Formula  Space group  System  expt.  Functional  Computed energy gap [eV]
Pb$_4$CGe$_3$  P$\bar{4}$m2  (001) in-plane biaxial strain of +3%  -  HSE06 hybrid DFT  0.00
Zn$_2$Ag$_2$Y  I4/mmm  -  -  HSE06 hybrid DFT  0.00
Fe2ZnGaAl2  Amm2  -  -  DFT-LDA  0.00
NaCl-type BaSe  -  -  band gap 3.42 eV (NaCl type, single crystal, 2 K, indirect, X conduction band to Γ valence band)  HSE06 hybrid DFT  2.86